Calculations on Pb1 Sn1 Te2 (Pmma, No. 51) with r2SCAN meta-GGA (remark: doubtful) yield a density of states within about 0.2 eV of the Fermi energy of 0.067 states/eV per atom.

Calculations on ThCr2Si2-type BaPd2As2 with revPBE yield a density of states within about 0.2 eV of the Fermi energy of 0.461 states/eV per atom.